- monoclinic Pt3SnSeS7 (Cm, No. 8), neutral vacant Pt site (Va_Pt) (site 1 of 3), 24-atom cell: r²SCAN+D3(BJ) average outward displacement of the defect's nearest neighbors -0.142 Å, maximum host-atom displacement Δr_max 0.865 Å
- tetragonal Ta4IrCo (P4/mcc, No. 124), neutral Co on the Ir site (Co_Ir), 24-atom cell: r2SCAN meta-GGA average outward displacement of the defect's nearest neighbors -0.053 Å, maximum host-atom displacement Δr_max 0.056 Å
- HfTi3O8 (Cm), neutral Hf-on-Ti antisite (site 3 of 3), 36-atom cell: r2SCAN meta-GGA average outward displacement of the defect's nearest neighbors 0.076 Å, maximum host-atom displacement Δr_max 0.107 Å
- orthorhombic TiV2Si6 (C222, No. 21), neutral vacant Si site (Va_Si) (next to 5 Si, 3 Ti and 2 V), 36-atom cell: r2SCAN meta-GGA average outward displacement of the defect's nearest neighbors -0.006 Å, maximum host-atom displacement Δr_max 0.083 Å
- rhombohedral Ca4PdAu2Ag (R-3m, No. 166), neutral vacant Ag site (Va_Ag), 32-atom cell: r2SCAN meta-GGA average outward displacement of the defect's nearest neighbors 0.002 Å, maximum host-atom displacement Δr_max 0.025 Å
- monoclinic Zr7CN6 (C2/m, No. 12), neutral vacant Zr site (Va_Zr) (site 1 of 4), 42-atom cell: r2SCAN meta-GGA average outward displacement of the defect's nearest neighbors 0.122 Å, maximum host-atom displacement Δr_max 0.135 Å
- tetragonal MnCoPd6 (P4/mmm, No. 123), neutral vacant Pd site (Va_Pd) (next to 4 Co and 8 Pd), 32-atom cell: r2SCAN meta-GGA average outward displacement of the defect's nearest neighbors -0.048 Å, maximum host-atom displacement Δr_max 0.088 Å
- monoclinic Au3Sb2 (P2_1/c, No. 14), neutral vacant Sb site (Va_Sb), 30-atom cell: DFT (PBEsol) average outward displacement of the defect's nearest neighbors -0.703 Å, maximum host-atom displacement Δr_max 1.788 Å
- Ti5Ni5Ge6 (Pm), neutral Ge-on-Ni antisite (site 2 of 4), 32-atom cell: r2SCAN meta-GGA average outward displacement of the defect's nearest neighbors 0.139 Å, maximum host-atom displacement Δr_max 0.456 Å
- monoclinic HAlSO5 (C2/c, No. 15), neutral vacant Al site (Va_Al), 32-atom cell: DFT (PBEsol) average outward displacement of the defect's nearest neighbors 0.143 Å, maximum host-atom displacement Δr_max 0.473 Å
- monoclinic ordered Ge0.25Si0.75 (Pm, No. 6), neutral vacant Si site (Va_Si) (site 11 of 12), 32-atom cell: DFT (PBEsol) average outward displacement of the defect's nearest neighbors -0.169 Å, maximum host-atom displacement Δr_max 0.338 Å
- orthorhombic Ta5Ti3C8 (C222, No. 21), neutral Ti on the Ta site (Ti_Ta) (site 2 of 4), 32-atom cell: r2SCAN meta-GGA average outward displacement of the defect's nearest neighbors -0.011 Å, maximum host-atom displacement Δr_max 0.019 Å